## slab model of the monoclinic Hf0.5Zr0.5O2 (-101) surface (P21/c, free-standing, 8 cation layers), Hf and Zr on alternate atomic planes, top and bottom surfaces each with 3 O exchanged for 3 NH per 35 Å² cell
one-shot HSE06 on r²SCAN+rVV10 orbitals and geometries results
remark: this method missed its lab check; sensitive to the arrangement of H; the k-mesh can miss a band edge
ionisation energy (from the bulk band edge, mean of both faces): 6.20 eV